[DD-r²SCAN] 4H-SiC in P63mc, Ta on Si's site, in its lowest form at each charge (remark: not checked against measurements): lowest principal value of the defect elastic dipole, q = +1, Fermi energy at the valence-band maximum (expansion positive) = 4.0 eV, middle principal elastic dipole moment at charge +1, Fermi level at VBM (sign convention: positive expands the crystal) = 13.9 eV, largest eigenvalue of the defect force-dipole tensor at charge +1, with the Fermi level at the valence band edge (positive when the defect expands the lattice) = 13.9 eV